Calculated properties

r2SCAN+rVV10//rev-vdW-DF2 predicts that the elementary step Co(CO)3(NO)* → Co(CO)2(NO)* + CO* over the Si termination of CoSi2(111) in the presence of preadsorbed cobalt (5.4 atoms/nm²) (1.12 nm² cell) (remark: the same calculation in rev-vdW-DF2 missed its lab check on clean surfaces' barriers; may include the slab's own magnetism; no saddle was found on the path; it binds differently on the clean surface; the clean surface's value is doubtful; the top lies below the separated reactants or products) has an E_top − E_top(clean surface) for the proposed reaction path, both vs. gas phase of -3.08 eV.

RPBE//rev-vdW-DF2 predicts that the reaction NiCp(NO)* → Ni(Cp)* + NO* on Ni-terminated δ-Ni2Si(100) (axes b < a < c) precovered with 4.8 I per nm² (1.05 nm² cell) (remark: no saddle was found on the path; it binds differently on the clean surface) has an E_top − E_top(clean surface) for the proposed reaction path, both vs. gas phase of 1.82 eV.

r2SCAN+rVV10//rev-vdW-DF2 predicts that the reaction Al(C2H5)3* → Al(C2H5)2* + C2H5* on Al-terminated θ-CuAl2(001) precovered with 1.1 iPr-amd per nm² (1.83 nm² cell, iPr-amd: N,N'-diisopropylacetamidinate) (remark: the same calculation in rev-vdW-DF2 missed its lab check on clean surfaces' barriers; no saddle was found on the path; the clean surface's cell may differ in width) has an E_top − E_top(clean surface) for the proposed reaction path, both vs. gas phase of 0.21 eV.